r²SCAN run on amorphous Ga-Zn oxide (Ga:Zn = 1:1), O atom (bonded to 1 Ga and 2 Zn; 1.91 Å from the defect) at interstitial H (charge -1; as a hydroxyl; nearest metals Ga at 2.5 Å, Ga at 2.5 Å, Zn at 2.5 Å, Zn at 2.6 Å and Zn at 2.8 Å) (remark: such values missed their lab check; a learned potential made the glass; metals trap two of the electrons, and in HSE06 such forms are almost never as stable as charge +1) finished: electric quadrupole coupling constant C_Q of the O-17 nucleus = 4.27 MHz, η (EFG) = 0.43
B2GP-PLYP-D3(BJ)//ωB97X-D3(BJ) run on gaseous IrCl3Br, name: bromotrichloroiridium (remark: a ground state's spin is unsure) finished: electronic energy difference E(doublet) − E(quartet) = 0.06 eV
r²SCAN run on amorphous multicomponent oxide with In, Ga and Zn cations in a mole ratio of 1:1:4, H atom (neighbours Zn at 1.75 Å (which has 3 O), In at 1.93 Å (5 O); nearest O at 2.81 and 2.90 Å) at an O vacancy holding one H (charge +1; as H on metal; the missing O was bonded to 1 In and 2 Zn; nearest metals Zn at 1.8 Å, In at 2.0 Å, Zn at 3.0 Å, Zn at 3.1 Å and Ga at 3.1 Å) (remark: such values missed their lab check, which had only other elements; a learned potential made the glass) finished: ²H quadrupole coupling constant C_Q = 0.061 MHz, η (EFG) = 0.11
PBE0-D3(BJ)//ωB97X-D3(BJ) run on the gas-phase ion-pair formation e⁻ + SiMe2Ph → SiMe2⁺ + Ph⁻ + e⁻ (remark: not checked against measurements) finished: thermochemical threshold at 0 K = 9.96 eV
rev-vdW-DF2//r2SCAN+rVV10 run on pristine (100) surface of TiN, reaction HfCl4 → HfCl3* + Cl*, 1.16 nm² supercell (remark: r2SCAN+rVV10 missed its lab check on barriers) finished: Ea from the adsorbed state = 1.53 eV, ETS relative to the separated reactants = -1.67 eV
HISS run on SiO2 on biaxially strained Si0.75Ge0.25(110) (in-plane lattice constant of Si), Si dangling bond (backed by three Si, a centre of the Pb family) with added F near the interface, in the Si0.75Ge0.25, 0.8 Å away from interface 2 (remark: one site in one model; shallow levels aren't counted; a lower structure may be missing) finished: charge state stable throughout the band gap of Si0.75Ge0.25 = 0.00 e
ωB97X-D3(BJ) run on gas-phase TS connecting the reactants Si(OCH3)3(CH2CH2CH3) and cyclo[OSiH2OSiH2] with the product Si(OCH3)2(CH2CH2CH3)(OSiH2OSiH2OCH3), singlet path; second reactant: a molecular model of a siloxane ring of two Si; surface modeled: silica finished: imaginary frequency magnitude = 65 cm-1, total Hirshfeld charge of the reactant 1 fragment = 0.09 e
DD-r2SCAN run on MgO, complex formed by substitutional nitrogen on the oxygen site and a missing magnesium atom, lowest-energy configuration for each charge state (remark: the supercell may bias an open shell's anisotropy; not checked against measurements) finished: biaxial strain coefficient of the defect formation energy ((001) plane, tensile positive), lowest value over all orientations, charge state -2, Fermi energy at the valence-band edge = -141 meV/%, largest (most positive) strain derivative of the formation energy among defect orientations, (001) biaxial tension, charge state -2, Fermi level at the valence band maximum = -101 meV/%, dE_f/dε for uniaxial stress ∥ [110] (ε > 0 in tension, q = -2, EF = E_VBM, min. over orientations) = -66 meV/%, upper limit over orientations of the formation energy vs. tensile strain slope, uniaxial stress along [110], charge -2, Fermi energy at the valence band edge = -47 meV/%